First-principles data

- Be₂GeSiN₄(1 0 2) surface (I-4): r2SCAN (remark: may be polar) γ_surf 2.66 J/m²
- Sr2Bi2ZnTi3O12 (C2), (101) surface: r2SCAN γ_surf 0.99 J/m²
- KGa₅Te₈(0 1 0) surface (P2): r2SCAN γ_surf 0.20 J/m²
- Co₃P(0 0 1) surface (P4/nmm): r2SCAN γ_surf 1.69 J/m²
- TlBa₂NbO₆(1 1 4) surface (I4/m): r2SCAN γ_surf 1.07 J/m²
- CsKLiBiO₃(2 0 -1) surface (P2₁/m): r2SCAN γ_surf 0.23 J/m²
- BeGa₂O₄(0001) surface (R-3): r2SCAN γ_surf 1.33 J/m²
- (NO₂)NbF₆(1 0 1) surface (Cmmm): r²SCAN+rVV10 γ_surf 0.25 J/m²
- Sr₄Mn₃O₁₀(1 1 1) surface (Cmce): r²SCAN+U γ_surf 1.07 J/m²
- PtZn4 (I4/m), (121) surface: r2SCAN γ_surf 1.00 J/m²
- LiTaN₂(10-14) surface (R-3m): r²SCAN+rVV10 γ_surf 1.28 J/m²
- Zr₃Cu₂AlN(2 1 1) surface (Fd-3m): PBEsol γ_surf 2.13 J/m²
- Hg₂Sn(11-22) surface (P-3m1): r²SCAN+rVV10 (remark: perhaps lowered by a distortion) γ_surf 0.41 J/m²
- BiAlTeO₆(0001) surface (P-31c): r2SCAN (remark: may be polar) γ_surf 2.38 J/m²
- SrAg₄Au(10-10) surface (P-6m2): r2SCAN γ_surf 0.83 J/m²
- LiAlS2 (P-4m2), (001) surface: r2SCAN (remark: may be polar) γ_surf 1.48 J/m²